Simulation summary

Task: estimate the HSE06 result for the (11-20) surface plane of 3R-AlCuO₂ (7.1 Å thick layer).
Answer: IP 5.32 eV

Task: estimate the HSE06 result for the (010) surface of CdHg2S2Se (space group Cmc21) (10.9 Å film).
Answer: IP 6.11 eV